revTPSS run on HfO6Pb2Sn (P4/mmm) finished: hole eff. mass (directional harmonic avg.) = 1.590 m₀
r2SCAN run on rhombohedral bismuth ferrite (remark: doubtful) finished: hole eff. mass (directional harmonic avg.) = 1.426 m₀
LDA run on MgSn3O4 (P4mm), on the lattice of CdSn3O4 finished: hole eff. mass (directional harmonic avg.) = 1.167 m₀
LDA run on C2SiZr (P63mc) finished: hole eff. mass (directional harmonic avg.) = 0.185 m₀
GLLB-SC run on HgMg3S3Se (P3m1) finished: hole eff. mass (directional harmonic avg.) = 0.521 m₀
PBE run on MgO3Zn2 (Cmc21), -1.5% biaxial strain parallel to (001) (remark: doubtful) finished: hole eff. mass (directional harmonic avg.) = 0.762 m₀
PBE run on GaInN4Y2 (P2/m) (remark: doubtful) finished: hole eff. mass (directional harmonic avg.) = 0.686 m₀
PBE run on GeSiO4 (Pc), +1.5% uniaxial strain along [010] finished: hole eff. mass (directional harmonic avg.) = 2.504 m₀
PBE run on LuScAl2O6 (R32) finished: hole eff. mass (directional harmonic avg.) = 0.885 m₀
PBEsol run on Ba2LaNbO6 (C2/m), -2.4% biaxial strain in the (001) plane finished: hole eff. mass (directional harmonic avg.) = 2.267 m₀, energy relative to the unstrained structure = 9.928 meV atom⁻¹, mean biaxial stress (tension positive) = -4.257 GPa
PBEsol run on zirconium silicate (F-43m) (remark: doubtful) finished: hole eff. mass (directional harmonic avg.) = 2.084 m₀
optB88-vdW run on Al3As4In (R3m), +1.6% biaxial strain parallel to (0001) finished: hole eff. mass (directional harmonic avg.) = 0.161 m₀
PBEsol run on Al2GaN4Sc (Cm) finished: hole eff. mass (directional harmonic avg.) = 2.250 m₀, arithmetic mean of the Voigt and Reuss shear moduli = 78.98 GPa, Young's modulus (Voigt–Reuss–Hill average) = 206.5 GPa, VRH Poisson's ratio = 0.307, polycrystalline longitudinal elastic wave velocity vl = 8.409 km s⁻¹
PBEsol run on GaAl6P7 (I-4m2) finished: hole eff. mass (directional harmonic avg.) = 0.332 m₀
PBE run on lithium aluminum disulfide (P3m1) (remark: doubtful) finished: hole eff. mass (directional harmonic avg.) = 0.958 m₀
PBEsol run on Nb2O8ScY (P2), -1.5% biaxial strain parallel to (001) finished: hole eff. mass (directional harmonic avg.) = 1.832 m₀, energy relative to the unstrained structure = 3.217 meV atom⁻¹, mean biaxial stress (tension positive) = -2.813 GPa
rev-vdW-DF2 run on BaCOSn (P3m1), lattice fixed to that of PbSnCO finished: hole eff. mass (directional harmonic avg.) = 1.476 m₀
PBE+D3(BJ) run on S8Se2Zr5 (P-3m1), lattice fixed to that of Sn5S8Se2 finished: hole eff. mass (directional harmonic avg.) = 0.326 m₀
PBEsol run on AuCl2CuO4, freestanding sheet (remark: doubtful) finished: hole eff. mass (directional harmonic avg.) = 6.382 m₀
revPBE run on YAlO3 (I4/mcm) (remark: doubtful) finished: hole eff. mass (directional harmonic avg.) = 0.987 m₀
r2SCAN run on AgCu3OS (R3m) finished: hole eff. mass (directional harmonic avg.) = 2.957 m₀
PBEsol run on HfZr3S8 (I-42m) finished: hole eff. mass (directional harmonic avg.) = 0.401 m₀
PBE run on AlGaIn2N4 (Pm) finished: hole eff. mass (directional harmonic avg.) = 0.262 m₀
PBEsol run on MgPbSSe (P3m1) finished: hole eff. mass (directional harmonic avg.) = 0.588 m₀
vdW-DF-cx run on Ge2Te5Y2 (P-3m1) finished: hole eff. mass (directional harmonic avg.) = 0.581 m₀
r2SCAN run on AlB3N4 (Imm2), under 3 GPa pressure (remark: doubtful) finished: hole eff. mass (directional harmonic avg.) = 1.085 m₀
PBE run on CsAu3O2 (P-3m1) finished: hole eff. mass (directional harmonic avg.) = 0.646 m₀, arithmetic mean of the Voigt and Reuss shear moduli = 2.11 GPa, Young's modulus (Voigt–Reuss–Hill average) = 5.88 GPa, elastic constant C11 = 19.51 GPa, elastic constant C12 = 11.21 GPa, elastic constant C13 = 4.79 GPa
PBE run on As3Ga4P (I-42m), -4.5% equibiaxial strain in (001), other strain components zero finished: hole eff. mass (directional harmonic avg.) = 0.140 m₀, energy relative to the unstrained structure = 49.85 meV atom⁻¹, mean biaxial stress (tension positive) = -8.373 GPa
PBEsol run on ScGaO3 (R32), on the lattice of ScAlO3 (remark: doubtful) finished: hole eff. mass (directional harmonic avg.) = 2.397 m₀
rev-vdW-DF2 run on PbSnSSe (Amm2), -3% uniaxial strain along [100] (remark: doubtful) finished: hole eff. mass (directional harmonic avg.) = 0.209 m₀
GLLB-SC run on 3C-SiC (F-43m), +3% biaxial strain in the (111) plane finished: hole eff. mass (directional harmonic avg.) = 0.513 m₀; vs experiment: unstrained SiC (3C, F-43m): hole mass 0.45 m_e
r2SCAN run on bixbyite indium oxide, -1% biaxial strain parallel to (001) (remark: doubtful) finished: hole eff. mass (directional harmonic avg.) = 3.473 m₀